Computed values

Within r2SCAN, MnRuGa₆ (space group Cmmm) is found to have a density ρ of 7.01 g/cm³, an energy relative to the most stable decomposition products of 48 meV atom⁻¹ and a cohesive energy of the solid of 3.55 eV atom⁻¹.
BaPdO₂ (space group Pnma) was studied in r2SCAN, where its density ρ equals 6.08 g/cm³, its energy relative to the most stable decomposition products equals -16 meV atom⁻¹ and its cohesive energy of the solid equals 4.77 eV atom⁻¹.
Ni₁₆O₁₅(OH)₂ (space group P3̄m1) was studied in r2SCAN+U+rVV10, where its density ρ equals 6.52 g/cm³ and its energy relative to the most stable decomposition products equals 6 meV atom⁻¹.
Within r2SCAN, VFeAl (space group Imma) is found to have a density ρ of 5.47 g/cm³, an energy relative to the most stable decomposition products of 150 meV atom⁻¹, a cohesive energy of the solid of 4.44 eV atom⁻¹ and a density of states at the Fermi level of 0.66 per eV per atom.